Computed values

1. Hg3BeS4 (space group R-3): r2SCAN+rVV10 net spin moment 0.00 μB/atom
2. AlNO4 (space group Cm): r2SCAN+rVV10 net spin moment 0.00 μB/atom
3. rock-salt MnN: r2SCAN with spin-orbit coupling in second variation orbital magnetic moment of the most magnetic atom (r2SCAN) -0.009 Bohr magnetons
4. BaY2Mg2C3 (space group I4/mmm): r2SCAN heat of formation 0.21 eV/atom
5. CrSnSeO4 (space group P1): r2SCAN+U+rVV10 heat of formation -1.75 eV/atom
6. MgNi2H3 (space group I4/mmm): r2SCAN heat of formation -0.19 eV/atom
7. InVTe3 (space group Pnma): r2SCAN+rVV10 (remark: the magnetic order is undecided) site magnetic moment (max.) 2.05 Bohr magnetons, saturation magnetisation μ_0M_s 0.16 T, energy by which FM order is favored over the best competing order 2 meV per magnetic atom
8. NaY3FeOs3O14 (space group R-3m): r2SCAN+U, by a search for non-collinear orders net magnetic moment (non-collinear calculation) 0.00 μB per formula unit
9. Ba2CuZrN3 (space group C2/m): r2SCAN heat of formation -0.80 eV/atom
10. YNiO2 (space group C2/m): r2SCAN+U, under hydrostatic pressure bulk modulus B under hydrostatic conditions 121 GPa
11. CrSn2O6 (space group P-42_1m): r2SCAN+U+rVV10 (remark: the magnetic order is undecided) net spin moment 0.22 μB/atom
12. Ta2Fe6C (space group I4/mmm): r2SCAN heat of formation -0.07 eV/atom
13. SrCuIn5 (space group I4mm): r2SCAN heat of formation -0.30 eV/atom
14. IrCuSi2 (space group P21/m): PET-MAD, harmonic, on a structure that the potential relaxed and DFT didn't wavenumber of the lowest-lying q = 0 optical phonon computed with an ML potential (negative for an unstable mode) 75 cm^-1, maximum phonon frequency at Γ from a machine-learned interatomic potential (no NAC) 393 cm^-1, lowest cell-doubling zone-boundary phonon frequency (MLIP, imaginary modes shown as negative) -7 cm^-1, maximum phonon frequency (machine-learning potential) 418 cm^-1
15. InTaN (space group I4/mmm): r2SCAN net spin moment 0.00 μB/atom
16. anti-bixbyite Be3P2: r2SCAN mass density 2.23 g/cm^3, signed distance to the hull of all other phases (positive above) 28 meV/atom, cohesive energy 3.94 eV/atom; vs measured: density 2.25 g/cm³ (cubic, anti-Mn2O3 type, 298 K)
17. TaRhZn (space group P63/mmc): r2SCAN mass density 13.06 g/cm^3, signed distance to the hull of all other phases (positive above) 89 meV/atom, cohesive energy 5.35 eV/atom, DOS(EF) 0.63 per eV per atom
18. spinel CuRh2Se4: r2SCAN average volume per atom 19.5 Å^3/atom
19. LaBiSnS5 (space group Pbam): r2SCAN+rVV10 net spin moment 0.00 μB/atom
20. CoHfS3 (space group P-3m1): HSE06+D3 computed E_gap 1.41 eV
21. SrAl2ZrO6 (space group P-1): r2SCAN average volume per atom 13.4 Å^3/atom
22. VOF (space group Pmn2_1): r2SCAN+U rigidity modulus 72 GPa, E 190 GPa
23. ZnGaBiSe (space group P3m1): r2SCAN+D4 heat of formation -0.32 eV/atom
24. Bi2ZnZrO6 (space group Cmc2_1): r2SCAN+rVV10 average volume per atom 13.5 Å^3/atom
25. Ba6Zr10O11 (space group P4mm), spin-unpolarized: r2SCAN heat of formation -2.31 eV/atom
26. TaCoB2 (space group Pnma), double counting: fixed, bands: r2scan, kelvin: 600: r2SCAN+DMFT at 600 K with a fixed double counting smaller of the magnetic-ion shares of the valence and conduction band edge states in DMFT, taken as 0 when no gap exists or a wide band sets it 0.00 %
27. CdMoS2 (space group P-6m2): HSE06 computed E_gap 0.00 eV
28. ScAl4Bi4 (space group P2_1/c): r2SCAN+rVV10 average volume per atom 25.6 Å^3/atom
29. V2PdAu2 (space group Immm), double counting: fixed, bands: pbesol, kelvin: 600: PBEsol+DMFT at 600 K with a fixed double counting smaller of the magnetic-ion shares of the valence and conduction band edge states in DMFT, taken as 0 when no gap exists or a wide band sets it 0.00 %
30. KMn2Cu2AsSe2 (space group P4mm): a study of an altermagnet's splitting in HSE06 (with r2SCAN's k-mesh correction) (remark: from a coarse k-mesh) average altermagnetic spin splitting (HSE06) 0.176 eV
31. Mn3Ni2N (space group P4_132): r2SCAN mass density 7.45 g/cm^3, signed distance to the hull of all other phases (positive above) 98 meV/atom, cohesive energy 4.27 eV/atom, DOS(EF) 0.51 per eV per atom
32. YCo(BO3)2 (space group P2/c): r2SCAN+U site magnetic moment (max.) 2.98 Bohr magnetons, saturation magnetisation μ_0M_s 0.00 T, energy by which FM order is favored over the best competing order -27 meV per magnetic atom